Calculated properties

compound; system; method; remark; result
bare, unpassivated (001) surface of the monoclinic polymorph of HfO2; "Si atom (in H5Si2; bonded to 2 H and Si, and to O of the surface) of reacted Si2H6 (split into H5Si2 (on Hf and O) and H (on Hf)), coverage 0.95 × 10¹⁴ cm⁻²"; PBEsol ΔSCF on r2SCAN+rVV10 geometries; "not checked against measurements; the surface is metastable, as it has a lower form; other products may be lower"; Si 2p3/2 core-level shift (CLS) from the line of Si with bonds to 3 H and to Si in gas-phase Si2H6 0.36 eV
dehydrated amorphous SiO2 with strained, exposed Si sites and 1.4 free OH/nm²; Si atom (bonded to 2 H and 2 N) of intact adsorbed SiH2(NEt2)2, coverage 0.69 × 10¹⁴ cm⁻²; r2SCAN ΔSCF on r2SCAN+rVV10 geometries; "not checked against measurements; one small patch, and a learned potential made the glass; the surface is metastable, as it has a lower form; at best metastable, as a reacted form is lower"; "shift in Si 2p3/2 binding energy from Si bonded to 2 H and 2 N in gas-phase SiH2(NEt2)2 1.36 eV; initial-state part of the Si 2p3/2 shift (relative to Si bonded to 2 H and 2 N in gaseous SiH2(NEt2)2) 2.18 eV; final-state (screening) part of the Si 2p3/2 shift (relative to Si bonded to 2 H and 2 N in gaseous SiH2(NEt2)2) -0.82 eV"
clean Ir(111); "Si atom (in C8H20N2Si; bonded to 2 N, and to 2 Ir of the surface) of reacted SiH2(NEt2)2 (split into C8H20N2Si (on Ir) and 2 × H (on Ir)), coverage 0.63 × 10¹⁴ cm⁻²"; PBEsol ΔSCF on r2SCAN+rVV10 geometries; "not checked against measurements; other products may be lower"; core-level Si 2p3/2 binding-energy shift (relative to Si bonded to 2 H and 2 N in gaseous SiH2(NEt2)2, after adding the adsorbate-free surface's work function) -0.10 eV
amorphous Al2O3 bearing 7.2 fluorine atoms per square nanometer; Si atom (bonded to 2 H and 2 I) of intact adsorbed SiH2I2, coverage 0.90 × 10¹⁴ cm⁻²; HSE06 ΔSCF on r2SCAN+rVV10 geometries; "not checked against measurements; one small patch, and a learned potential made the glass; the surface is metastable, as it has a lower form"; Si 2p3/2 binding energy shift with respect to Si bound to 2 H and 2 I atoms in gaseous SiH2I2 0.11 eV
pristine GaN(10-10); "Si atom (in C4H13N2Si; bonded to H and 2 N, and to N of the surface) of reacted SiH(NMe2)3 (split into C4H13N2Si (on Ga and N) and C2H6N (on Ga)), coverage 1.01 × 10¹⁴ cm⁻²"; HSE06 ΔSCF on r2SCAN+rVV10 geometries; "not checked against measurements; other products may be lower"; core-level Si 2p3/2 binding-energy shift relative to Si bonded to H and 3 N in gaseous SiH(NMe2)3 0.32 eV
clean p(2×2)-reconstructed Si0.5Ge0.5(100) surface with asymmetric dimers; "Si atom (in SiH3; bonded to 3 H, and to Si of the surface) of reacted Si2H6 (split into SiH3 (on Si) and SiH3 (on Ge)), coverage 0.82 × 10¹⁴ cm⁻²"; PBEsol ΔSCF on r2SCAN+rVV10 geometries; "not checked against measurements; one random arrangement of the alloy; other products may be lower"; Si 2p3/2 core-level shift (CLS) from the line of Si with bonds to 3 H and to Si in gas-phase Si2H6 -1.85 eV
bare TiN(100); "Si atom (in CH3Cl2Si; bonded to C and 2 Cl, and to Ti of the surface) of reacted SiMeCl3 (split into CH3Cl2Si (on Ti) and Cl (on Ti)), coverage 0.86 per nm²"; RPBE ΔSCF on r2SCAN+rVV10 geometries; "not checked against measurements; other products may be lower"; core-level Si 2p3/2 binding-energy shift (relative to Si bonded to C and 3 Cl in gaseous SiMeCl3, after adding the adsorbate-free surface's work function) -5.17 eV
bare Al(111); "Si atom (in SiH2; bonded to 2 H, and to 2 Al of the surface) of the adsorbed product of the step SiH3* → SiH2* + H* (earlier: SiH4 dissociates at its bond to H), coverage 0.91 per nm²"; r2SCAN ΔSCF on r2SCAN+rVV10 geometries; "not checked against measurements; the product may have lower forms"; "Si 2p3/2 BE shift from Si with 4 bonded H neighbors in SiH4 vapor (WF of the adsorbate-free surface added) -4.23 eV; silicon 2p3/2 chemical shift (initial-state part, relative to silicon bonded to 4 H in SiH4 vapour, after adding the work function of the surface without adsorbates) -0.24 eV; final-state (FS) term of the Si 2p3/2 CLS (ref. Si bound to 4 H in SiH4 gas, adsorbate-free surface WF added) -3.99 eV"